First-principles data

gaseous Y(NEt2)3; PBE0-D3(BJ); Y-N distance (centre to ligand) 2.173 Å; intrinsic atomic orbital charge on the central Y 1.18 e; Bader charge on the central Y 2.09 e
gaseous Y(NCO)3; PBE0-D3(BJ); Y-N distance (centre to ligand) 2.138 Å; intrinsic atomic orbital charge on the central Y 1.54 e; Bader charge on the central Y 2.28 e
gaseous Y(NHtBu)3; PBE0-D3(BJ); Y-N distance (centre to ligand) 2.157 Å; intrinsic atomic orbital charge on the central Y 1.25 e; Bader charge on the central Y 2.10 e